First-principles data

crystal; system; method; remark; result
amorphous Ta2O5 film surface with an areal OH density of 4.7/nm²; "H2 adsorbed on a full inhibitor layer of acetic acid (bound by AcOH + OH* → C2H3O2* + H2O; 3.9 per nm²), 1.27 nm² cell"; transition-state theory on rev-vdW-DF2//r2SCAN+rVV10; "r2SCAN+rVV10 missed its lab check on layers' densities and losses; one patch of a glass that a learned potential made; the reference surface relaxed to a lower form; the slab has a lower form"; "base-10 logarithm of the rate constant for desorption of the intact molecule in s⁻¹ at 150 °C 12.9; base-10 logarithm of the rate constant for desorption of the intact molecule in s⁻¹ at 250 °C 12.9; base-10 logarithm of the rate constant for desorption of the intact molecule in s⁻¹ at 350 °C 12.9; base-10 logarithm of the rate constant for desorption of the intact molecule in s⁻¹ at 450 °C 12.8"
β-Si3N4(0001) with 6.0 NH2 and 6.0 NH per nm²; "etch step (*N)Si(OH)3 + HF(g) → *NH + SiF(OH)3(g) (HF breaking the last Si-N back bond; once the site has reacted with 2 H2O), 1.50 nm² cell"; ωB97M-V//r2SCAN+rVV10 with a CCSD(T) cluster correction; "r2SCAN+rVV10 missed its lab check on barriers; a higher saddle may lie on the way; a lower path may exist"; "intrinsic activation energy (relative to the adsorbed reactant) 1.27 eV; energy of the transition state relative to the isolated reactants 0.58 eV; backward barrier from the adsorbed product state 2.25 eV"
ZnEt2 adsorbed on bare amorphous InGaZnO4; coverage 0.86 per nm², intact; ωB97M-V//r2SCAN+rVV10; "not checked against measurements; one small patch, and a learned potential made the glass; at best metastable, as a reacted form is lower in r2SCAN+rVV10"; adsorption energy, negative when adsorption is favourable -1.65 eV
N in an interstitial site at the coincidence boundary between WSi2(110) (tetragonal) and SiC(111) (3C polytype, Si-terminated); one solute atom per 0.71 nm², matched at 4:9 surface cells, rotated by 0.2°, SiC strained by -1.7% and -2.5%; r²SCAN; "not checked against measurements; an idealized interface, with no sites tried inside the SiC; includes a transfer of charge that parted faces wouldn't have"; free surface segregation energy, bulk WSi2 interstitial site → SiC fracture surface (negative when surface-bound) -4.75 eV
gas-phase dissociative ionization e⁻ + dmp → (CH3)2NCH2CH2CH⁺ (rearranged) + H + 2 e⁻; parent molecule: 3-dimethylaminopropyl radical; ωB97M-V//ωB97X-D3(BJ); not checked against measurements; 0 K thermochemical threshold energy 9.06 eV
the reaction SiCl2* → SiCl* + Cl* on Mo(321); -; rev-vdW-DF2; "this method missed its lab check; no saddle, as the path falls straight to the products; a reactant or product has no intact minimum; further bonds break past the saddle"; E_a,app along the proposed path (gas-phase reactant as reference) -3.94 eV
a 5-atom Co cluster on TiN(111), with a full layer of F in the places of the next N; lowest form found, unreacted with the surface; r2SCAN+rVV10; "this method missed its lab check; rests on an intact structure that is metastable against reacting with the surface; an idealized termination"; "binding energy per atom relative to isolated adatoms (positive = bound) 1.33 eV; ΔE for detaching one adatom to infinite separation on the surface 2.31 eV; binding energy per atom relative to free atoms (positive = bound) 2.27 eV; fragmentation energy into adsorbed clusters of 3 and 2 atoms 3.38 eV"
short-circuited Mo(110)/wurtzite AlN(0001)/Mo(110) capacitor; 12 cation planes thick, bcc Mo strained to fit the film, abrupt single-domain model; r2SCAN+rVV10; "this method missed its lab check; includes any change in the interface's bonding"; "switching-induced shift of the electron injection barrier (P away from minus toward the electrode) -0.65 eV; Δφ_Bn on switching P from pointing toward the electrode to pointing away from it, scaled to the thick-film limit -0.64 eV; screening length λ_eff -0.021 Å"
2H-aluminum nitride; substitutional carbon on the nitrogen site (C_N), charge +2, spin 1/2, about Cs symmetry, nucleus: Al with 3 N at 1.85 to 1.88 Å and 1 C at 1.95 Å, 1.95 Å from the atom with the most spin; HSE; "this charge is never the stable one; the ground state is unsure; the isotropic part lacks core polarization"; "smallest-magnitude principal value of the ²⁷Al hyperfine tensor -20.6 MHz; ²⁷Al principal hyperfine constant A_ii (middle in magnitude) -21.1 MHz; largest-magnitude principal value of the ²⁷Al hyperfine tensor -21.9 MHz"
gaseous RuH(dmpd); dmpd: 2,4-dimethylpentadienyl; ωB97X-D3(BJ); -; μ 3.11 D
gas-phase dissociative electron attachment e⁻ + ZnH(hmds) → Zn(hmds)⁻ + H; hmds: bis(trimethylsilyl)amido; B2GP-PLYP-D3(BJ)//ωB97X-D3(BJ); not checked against measurements; 0 K thermochemical threshold energy 1.65 eV
gaseous ZnFI; name: fluoroiodozinc; PBE0-D3(BJ)//ωB97X-D3(BJ); -; vertical ionisation energy (VIE) 10.24 eV
a-SiO2 with 4.1 surface OH sites per nm²; etch step (*O)3SiF + CH3F(g) → (*O)2SiF2 + *OCH3 (CH3F breaking the Si-O back bond), at the Si that starts bonded to F at 1.58, O at 1.60, O at 1.61 and O at 1.63 Å, whose 1.63 Å bond breaks, 1.45 nm² cell; r2SCAN+rVV10; "one patch of a glass that a learned potential made; one site of one small amorphous model; the reference surface relaxed to a lower form; the surface is metastable, as it has a lower form; charges from the smooth valence density"; "net atomic charge of the reacting O in the TS from Bader analysis -1.52 e; net atomic charge of the reacting Si in the TS from Bader analysis 3.28 e; net atomic charge of the reacting C in the TS from Bader analysis 0.16 e; net atomic charge of the reacting F in the TS from Bader analysis -0.76 e"
process TeHF(g) + e⁻ → TeF(g) + H⁺(g) + 2e⁻; -; PBE0-D3(BJ)//ωB97X-D3(BJ); not checked against measurements; 0 K thermochemical threshold energy 16.20 eV
reaction Ru(C2H5)F4* + H* → RuF4* + C2H6* on the Ru(0001) surface; -; rev-vdW-DF2; "this method missed its lab check; only an estimate, as no saddle converged"; ΔE‡ from the separately adsorbed reactants 1.01 eV
free pair of neutral zinc and antimony atoms; lowest electronic state found; scalar-relativistic r2SCAN; -; "HOMO level at 0.3 Å separation -2.85 eV; HOMO level at 0.35 Å separation -3.11 eV; HOMO level at 0.4 Å separation -5.32 eV; HOMO level at 0.45 Å separation -1.67 eV; HOMO level at 0.5 Å separation -2.40 eV; HOMO level at 0.6 Å separation -2.35 eV"